Simulation summary

| formula | case | method | remark | result |
|---|---|---|---|---|
| amorphous oxide with a metal composition of In:Ga:Zn = 3:1:1 | O atom (neighbours Zn at 1.91 Å (which has 4 O), Zn at 1.99 Å (4 O), Zn at 2.08 Å (4 O), In at 2.27 Å (6 O); 2.49 Å from the defect) at an O vacancy holding two H (charge +1; as two H on metals; the missing O was bonded to 1 In and 3 Zn; nearest metals Zn at 2.0 Å, Zn at 2.1 Å, In at 2.2 Å, Zn at 2.8 Å and Zn at 3.3 Å) | r2SCAN | a learned potential made the glass; the structure isn't a minimum in HSE06; this form is never the stable one in HSE06 | site-projected s spin magnetisation (PAW sphere) 0.002 electrons; p-projected spin density integrated over the atomic PAW sphere 0.116 electrons |
| cubic-derived (Fm-3m) HfO₂ (111) film with 5 layers of metal ions and vacuum on both sides | with 4 adsorbed H₂O per face in a 44 Å² surface unit cell | r²SCAN+rVV10 | not checked against measurements; the film left that phase as it relaxed, and what it became depends on the search; some molecules are loosely bound and turn easily; sensitive to the arrangement of H | cation Bader charge averaged over cation layer 1 (layer 1 at the face with the higher vacuum level) 2.66 e; cation Bader charge averaged over cation layer 2 (layer 1 at the face with the higher vacuum level) 2.66 e; cation Bader charge averaged over cation layer 3 (layer 1 at the face with the higher vacuum level) 2.66 e; cation Bader charge averaged over cation layer 4 (layer 1 at the face with the higher vacuum level) 2.66 e; cation Bader charge averaged over cation layer 5 (layer 1 at the face with the higher vacuum level) 2.66 e |
| N_O defect in a-In-Zn-O (In/Zn = 1/3) | at the oxygen position bound to zinc at 1.97, 1.99 and 2.06 Å and to indium at 2.22 Å before defect formation | r2SCAN | a learned potential made the glass; not checked against measurements, and a related check on crystals missed; one site in one model | ΔE_rxn of O vacancy filling (½N₂ reference, charge 0 → -1, EF = EC, negative when favored) 0.02 eV; ΔE_rxn of O vacancy filling (½N₂ reference, charge +2 → -1, EF = EC, negative when favored) 0.85 eV |
| an adlayer of Cp on Al-terminated Al3Ta(110) | 1.86 nm² cell | rev-vdW-DF2 | - | work function of the adsorbate-covered surface at 3.8 per nm² 4.22 eV; average Bader charge per adsorbate at a coverage of 3.8 nm⁻² -0.75 e; work function of the adsorbate-covered surface at 4.3 per nm² 4.35 eV; average Bader charge per adsorbate at a coverage of 4.3 nm⁻² -0.74 e; work function of the adsorbate-covered surface at 4.8 per nm² 4.43 eV; average Bader charge per adsorbate at a coverage of 4.8 nm⁻² -0.73 e |
| bare Rh(111) | In atom (in ClIn; bonded to Cl, and to 3 Rh of the surface) of reacted InCl3 (split into ClIn (on Rh) and 2 × Cl (on Rh)), coverage 1.01 per nm² | r²SCAN+rVV10 | other products may be lower | interatomic distance between bonded In and Cl atoms 2.31 Å; d_min(In_ads–Rh_surf) 2.66 Å; In-Rh bond length to surface (max) 2.67 Å; Δz above the uppermost heavy atom of the adsorbate-free surface 2.2 Å |
| fluorinated (0001)-oriented alpha-phase Al₂O₃, fluorine areal density 15.3×10¹⁴ cm⁻² | reaction Al(dmae)* + 2 F* → Al vacancy + AlF2(dmae)(g) (dmae = 2-dimethylaminoethoxide) at a top Al atom (originally bonded to 3 O and 3 F), 1.37 nm² surface cell | ωB97M-V//r²SCAN+rVV10 | not checked against measurements | energy change on desorption of the etch product 3.83 eV |
| amorphous SiO2 with 4.1 OH per nm² | dicarbonyl(methylcyclopentadienyl)(nitrosyl)molybdenum adsorbed, 1.45 nm² cell | HSE06-D3(BJ)//r²SCAN+rVV10 | not checked against measurements; one patch of a glass that a learned potential made; the slab has a lower form | adsorption energy for molecular (undissociated) adsorption, negative if favourable -1.32 eV |
| hydroxylated monoclinic ZrO2(-111), with 4.5 bridging OH per nm² | reaction O-H* + MoO2Cl2 → O-MoO2Cl* + HCl (first ligand exchange), 1.33 nm² cell | r²SCAN+rVV10 | - | zero-point energy correction to the activation energy from the adsorbed state -0.07 eV; zero-point vibrational contribution to the energy of the activated complex, relative to the separated reactants -0.04 eV; ΔZPE_ads before reaction 0.03 eV; zero-point energy correction to the reaction energy from the separated reactants to the separated products -0.11 eV |
| gas-phase dissociative electron attachment e⁻ + SnMe(OMe)2 → Sn(OMe)2⁻ + CH3 | - | r²SCAN-D4//ωB97X-D3(BJ) | not checked against measurements | reaction threshold energy from thermochemistry at 0 K -0.02 eV |
| Cl atom transfer from adsorbed SiCl₂OH to the Si-terminated (112) surface of tetragonal WSi₂, leaving SiClOH* | - | harmonic transition-state theory on rev-vdW-DF2 | this method missed its lab check on barriers; the saddle is mainly another motion than the bond's breaking | log10 of the rate constant of the forward reaction in s⁻¹ at 200 °C 9.7; log10 of the rate constant of the forward reaction in s⁻¹ at 300 °C 10.2; log10 of the rate constant of the forward reaction in s⁻¹ at 400 °C 10.6; log10(k_rev/s⁻¹) at 300 °C, per site at unit coverages 7.3 |
| gaseous AlH2(OMe) | name: dihydrido(methoxo)aluminium | r²SCAN-D4//ωB97X-D3(BJ) | not checked against measurements | IP_vert 10.06 eV; adiabatic ionization energy (AIE) 9.49 eV; adiabatic electron affinity 0.30 eV; vertical photodetachment energy of the anion 1.02 eV |
| aqueous cleavage of the Si-C bond of SiF-CH2 at a corner of the cage Si4(CH2)6, whose other corners bear H (a cluster model of SiC) by HF2⁻ | plus 3 explicit H2O, etchant conc. 1 M, proceeding directly with no adduct on a path other than the lowest found | ωB97M-V/SMD//B3LYP-D4 | this method missed its lab check | ΔG‡ at 25 °C (maximum rise in G from the reactants or any prior minimum) 165.0 kJ mol⁻¹ |
| silicon | defect pair of the Si self-interstitial and a substitutional Ge dopant, charge +1, spin 1/2, about Cs symmetry, nucleus: Si with 4 Si at 2.35 to 2.37 Å, 4.47 Å from the atom with the most spin | DD-PBE0 on HSE06 geometries | this charge is never the stable one | spin density integrated over the atom's Voronoi cell 0.023 electrons |
| aqueous cleavage of the Si-N bond of Si(OSi(OH)3)(OH)2-NHSiH3 (a cluster model of nitride with silica on it) by water (helped by H3PO4) | 3 additional explicit H₂O, etchant at 1 mol L⁻¹, associative reaction path | ωB97M-V/SMD//B3LYP-D4 | this method missed its lab check; the change with temperature is unreliable; ωB97M-V's Si-N barriers are far below those from measured etch rates | ΔG‡ at 80 °C (maximum rise in G from the reactants or any prior minimum) 52.5 kJ mol⁻¹; common logarithm of the transition-state theory (TST) rate per bond per second in 1 molar etchant at 80 °C 5.1; ΔG‡ at 160 °C (maximum rise in G from the reactants or any prior minimum) 72.2 kJ mol⁻¹; common logarithm of the transition-state theory (TST) rate per bond per second in 1 molar etchant at 160 °C 4.2 |
| silicon nitride | recoiling N atom, prototype: β-Si₃N₄, PKA site: on 3-fold axis, CN = 3 (Si), cell: 182 atoms, T = 0 K, PKA direction: [0.03 -0.27 0.24 1], angle to PKA→bonded neighbor vector: 41°, impact parameter b = 0.9 Å for N 2.7 Å ahead, E_PKA = 17.2 eV, one trajectory | r²SCAN molecular dynamics | - | kinetic energy of the primary knock-on atom at 293.1 fs 0.04 eV |
| CH3CH(CH3)CH2C(CH3)CH3 adsorbed on Ru(10-15) | - | rev-vdW-DF2 | - | adsorbate net charge from Bader charge analysis -0.10 e; adsorption-induced work function change at a coverage of one adsorbate per 1.35 nm² -0.96 eV; highest harmonic vibrational frequency of the adsorbate 3024 cm⁻¹ |